First-principles data

| formula | system | method | remark | result |
|---|---|---|---|---|
| pristine (10-10)-oriented slab of wurtzite-phase ZnO | surface Zn atom (bonded to 3 O, and to O of the adsorbate; 0.1 Å above the adsorbate-free surface's top heavy atom) beside reacted acetic acid (split into C2H3O2 (on Zn) and H (on O)), at a coverage of 0.75/nm² | r2SCAN ΔSCF on r2SCAN+rVV10 geometries | its calibration, in a metal, may not carry over; other products may be lower | Zn 2p3/2 BE (vs. E_vac of the adsorbate-free surface, one-point calibration to experiment) 1026.08 eV |
| GaAs(110) surface with every topmost Ga capped by one OH and every topmost As by one H | Zn atom (in C2H5Zn; bonded to C, and to 2 O of the surface) of the adsorbed product of the step O-H* + ZnEt2 → O-ZnEt* + C2H6, at a coverage of 0.74/nm² | PBEsol ΔSCF on r2SCAN+rVV10 geometries | its lab check passed, but had no case like this; the surface is metastable, as it has a lower form; its calibration, in a metal, may not carry over; the product may have lower forms | Zn 2p3/2 BE (vs. E_vac of the adsorbate-free surface, one-point calibration to experiment) 1026.09 eV |
| amorphous InGaZnO4 with 6.9 OH per nm² | surface Zn atom (bonded to 3 O, and to N of the adsorbate; 1.0 Å below the adsorbate-free surface's top heavy atom) beside intact adsorbed (3-dimethylaminopropyl)dimethylindium, coverage 0.86 per nm² | PBEsol ΔSCF on r2SCAN+rVV10 geometries | its lab check passed, but had no case like this; one small patch, and a learned potential made the glass; the surface is metastable, as it has a lower form; partly dissociated, with a bond stretched by over 18%; its calibration, in a metal, may not carry over; a bond of the surface opens | Zn 2p3/2 BE (vs. E_vac of the adsorbate-free surface, one-point calibration to experiment) 1025.93 eV |
| bare Cu(111) | Zn atom (bonded to 3 Cu of the surface) of the adsorbed product of the step ZnEt* → Zn* + Et* (earlier: ZnEt2 dissociates at its bond to Et), coverage 1.14 per nm² | r2SCAN ΔSCF on r2SCAN+rVV10 geometries | its lab check passed, but had no case like this; its calibration, in a metal, may not carry over; the product may have lower forms | E_B(Zn 2p3/2) (E_F = 0, calibrated to one experimental line) 1021.47 eV |